C dangling bond (backed by three Si, a C adatom over a second-layer C) near the interface of SiO2 on the polar faces of 4H-SiC (model 2), 0.4 Å into the amorphous SiO2 from interface 1, the Si face, (0001), of 4H-SiC against SiO2 by HSE06 (remark: one site in one model; shallow levels aren't counted) → stable charge with the Fermi level at the VBM of 4H-SiC 1 e, stable charge with the Fermi level at the CBM of 4H-SiC 0.00 e